Computed values

TlCl (No. 63) | the study of doping limits (r2SCAN+rVV10, against HSE06's band edges) | VBM-referenced Fermi energy at the hole-doping limit -0.14 eV | depth of the n-type pinning level below the bottom of the conduction band 0.36 eV
ordered Sn₀.₁Ge₀.₉ (No. 82) | the study of doping limits (r2SCAN+rVV10, against HSE06's band edges) | VBM-referenced Fermi energy at the hole-doping limit -1.55 eV | depth of the n-type pinning level below the bottom of the conduction band -0.48 eV
ordered MgSe₀.₅S₀.₅ (No. 187) | the study of doping limits (r2SCAN+rVV10, against HSE06's band edges) | VBM-referenced Fermi energy at the hole-doping limit -0.37 eV | depth of the n-type pinning level below the bottom of the conduction band 0.74 eV
Bi2O2(SO4) (C2/c) | the study of doping limits (r2SCAN, against HSE06's band edges) | VBM-referenced Fermi energy at the hole-doping limit 1.06 eV
Rb2BaTa2O7 (I4/mmm) | the study of doping limits (r2SCAN, against HSE06's band edges) | VBM-referenced Fermi energy at the hole-doping limit 1.02 eV
TeSe₂ (No. 5) | the study of doping limits (r2SCAN+rVV10, against HSE06's band edges) | VBM-referenced Fermi energy at the hole-doping limit -0.32 eV
Zn2SeS (R3m) | the study of doping limits (r2SCAN, against HSE06's band edges) | VBM-referenced Fermi energy at the hole-doping limit -0.49 eV | depth of the n-type pinning level below the bottom of the conduction band -0.04 eV | max(n-type doping limit below CBM, p-type doping limit above VBM) -0.04 eV
K₂BiNbO₆ (No. 26) | the study of doping limits (r2SCAN, against HSE06's band edges) | VBM-referenced Fermi energy at the hole-doping limit 1.56 eV | depth of the n-type pinning level below the bottom of the conduction band -2.15 eV
Al₃Te₂S (No. 8) | the study of doping limits (r2SCAN+rVV10, against HSE06's band edges) | VBM-referenced Fermi energy at the hole-doping limit -0.41 eV
pyrochlore Cd₂Ta₂O₇ | the study of doping limits (r2SCAN, against HSE06's band edges) | VBM-referenced Fermi energy at the hole-doping limit 1.60 eV
GaAlTe₃ (No. 9) | the study of doping limits (r2SCAN+rVV10, against HSE06's band edges) | VBM-referenced Fermi energy at the hole-doping limit -0.15 eV | depth of the n-type pinning level below the bottom of the conduction band 0.02 eV | minimum of the electron and hole doping limits -0.15 eV
rock-salt CaO | the study of doping limits (r2SCAN, against HSE06's band edges) | VBM-referenced Fermi energy at the hole-doping limit -0.06 eV | depth of the n-type pinning level below the bottom of the conduction band -0.31 eV
K7LiSi8 (Pa-3) | the study of doping limits (r2SCAN+rVV10, against HSE06's band edges) | VBM-referenced Fermi energy at the hole-doping limit 0.41 eV | depth of the n-type pinning level below the bottom of the conduction band -0.13 eV | minimum of the electron and hole doping limits -0.13 eV
Sr₃TeSe₂ (No. 71) | the study of doping limits (r2SCAN+rVV10, against HSE06's band edges) | VBM-referenced Fermi energy at the hole-doping limit -0.46 eV | depth of the n-type pinning level below the bottom of the conduction band -1.35 eV | max(n-type doping limit below CBM, p-type doping limit above VBM) -0.46 eV
SrBe₂As₂ (No. 164) | the study of doping limits (r2SCAN, against HSE06's band edges) | VBM-referenced Fermi energy at the hole-doping limit -0.93 eV | depth of the n-type pinning level below the bottom of the conduction band 0.16 eV
YS2 (P21/c) | the study of doping limits (r2SCAN, against HSE06's band edges) | VBM-referenced Fermi energy at the hole-doping limit -0.17 eV | depth of the n-type pinning level below the bottom of the conduction band 0.12 eV
NaNdS₂ (No. 166) | the study of doping limits (r2SCAN, against HSE06's band edges) | VBM-referenced Fermi energy at the hole-doping limit 0.87 eV | depth of the n-type pinning level below the bottom of the conduction band -0.25 eV
AlSb₂ (No. 36) | the study of doping limits (r2SCAN+rVV10, against HSE06's band edges) | VBM-referenced Fermi energy at the hole-doping limit -0.29 eV | depth of the n-type pinning level below the bottom of the conduction band -0.10 eV | minimum of the electron and hole doping limits -0.29 eV
LiGeS (R-3m) | the study of doping limits (r2SCAN, against HSE06's band edges) | VBM-referenced Fermi energy at the hole-doping limit -0.23 eV | depth of the n-type pinning level below the bottom of the conduction band -0.73 eV
β-Cd₃TeO₆ | the study of doping limits (r2SCAN, against HSE06's band edges) | VBM-referenced Fermi energy at the hole-doping limit 0.89 eV | depth of the n-type pinning level below the bottom of the conduction band -1.29 eV
La₇IrO₁₂ (No. 148) | the study of doping limits (r2SCAN, against HSE06's band edges) | VBM-referenced Fermi energy at the hole-doping limit 0.05 eV | depth of the n-type pinning level below the bottom of the conduction band 2.62 eV
LiAl2SbTe2 (I-4m2) | the study of doping limits (r2SCAN+rVV10, against HSE06's band edges) | VBM-referenced Fermi energy at the hole-doping limit 0.45 eV | depth of the n-type pinning level below the bottom of the conduction band 0.21 eV | minimum of the electron and hole doping limits 0.21 eV
RbLuO2 (R-3m) | the study of doping limits (r2SCAN, against HSE06's band edges) | VBM-referenced Fermi energy at the hole-doping limit 0.23 eV | depth of the n-type pinning level below the bottom of the conduction band 1.47 eV
InSiS (R-3m) | the study of doping limits (r2SCAN+rVV10, against HSE06's band edges) | VBM-referenced Fermi energy at the hole-doping limit -0.05 eV | depth of the n-type pinning level below the bottom of the conduction band -0.21 eV
MoSeS (Cm) | the study of doping limits (r2SCAN+rVV10, against HSE06's band edges) | VBM-referenced Fermi energy at the hole-doping limit -1.35 eV | depth of the n-type pinning level below the bottom of the conduction band -0.78 eV
Li₂InGaSi₂Te₂Se₆ (No. 1) | the study of doping limits (r2SCAN+rVV10, against HSE06's band edges) | VBM-referenced Fermi energy at the hole-doping limit 0.87 eV | depth of the n-type pinning level below the bottom of the conduction band 1.19 eV | minimum of the electron and hole doping limits 0.87 eV
KSrCaNF2 (P3m1) | the study of doping limits (r2SCAN, against HSE06's band edges) | VBM-referenced Fermi energy at the hole-doping limit 0.89 eV | depth of the n-type pinning level below the bottom of the conduction band 0.94 eV | minimum of the electron and hole doping limits 0.89 eV
Hg₂CdTeS₂ (No. 9) | the study of doping limits (r2SCAN+rVV10, against HSE06's band edges) | VBM-referenced Fermi energy at the hole-doping limit 0.08 eV | depth of the n-type pinning level below the bottom of the conduction band -0.54 eV
ordered CaTe₀.₂₅S₀.₇₅ (No. 12) | the study of doping limits (r2SCAN+rVV10, against HSE06's band edges) | VBM-referenced Fermi energy at the hole-doping limit -0.57 eV | depth of the n-type pinning level below the bottom of the conduction band -1.19 eV | max(n-type doping limit below CBM, p-type doping limit above VBM) -0.57 eV
Sb₃O₄F₇ (No. 11) | the study of doping limits (r2SCAN+rVV10, against HSE06's band edges) | VBM-referenced Fermi energy at the hole-doping limit 2.19 eV | depth of the n-type pinning level below the bottom of the conduction band -0.46 eV
MgCdS2 (P-4m2) | the study of doping limits (r2SCAN, against HSE06's band edges) | VBM-referenced Fermi energy at the hole-doping limit 0.26 eV | depth of the n-type pinning level below the bottom of the conduction band -0.46 eV
ZnTiN₂ (No. 26) | the study of doping limits (r2SCAN+rVV10, against HSE06's band edges) | VBM-referenced Fermi energy at the hole-doping limit 1.24 eV | depth of the n-type pinning level below the bottom of the conduction band 1.05 eV | minimum of the electron and hole doping limits 1.05 eV